At the r2SCAN ΔSCF on r2SCAN+rVV10 geometries level, an N atom (in NH2; bonded to 2 H, and to 2 Mo of the surface; one of 2 alike) of the adsorbed product of the step N2H4 → NH2* + NH2* (N2H4 dissociates at its N-N bond) on bare Mo(110) (coverage 0.89 per nm²) (remark: the product may have lower forms) shows a core-level N 1s binding energy (from the Fermi level, calibrated to one measured line) of 398.04 eV. At the r2SCAN with HSE06 band edges level, an Ag dopant on an Al site (Ag<sub>Al</sub>) in wurtzite AlN (P6<sub>3</sub>mc) shows a zero phonon line (electron capture at charge -1) of 2.85 eV, a relaxation energy (electron capture at charge -1) of 0.61 eV, a mean phonon energy (electron capture at charge -1) of 77 meV, a lower bound on the Huang Rhys factor (electron capture at charge -1) of 7.9, a classical barrier to nonradiative capture (electron capture at charge -1) of 2.07 eV and an emission width at 300 K (electron capture at charge -1) of 0.54 eV. At the r2SCAN+rVV10//rev-vdW-DF2 level, the reaction AlF2I* → AlF2* + I* on Al/Ni-terminated NiAl(110) (remark: this method puts whole depositions too far uphill; a bond is so stretched that an adsorbate may be little more than its pieces) shows a reaction energy (each species adsorbed separately) of -0.06 eV. At the r²SCAN level, an O vacancy in a stack of amorphous Al2O3 between Ru(0001) electrodes (3.6 Å from the electrode's outer plane at interface 2, in the amorphous Al2O3, at a site bonded to 3 Al, 10.5×10¹³ per cm²) (remark: one site in one model; unstable Bader basins) shows a number of Bader electrons that the electrode gains from the defect of 0.03.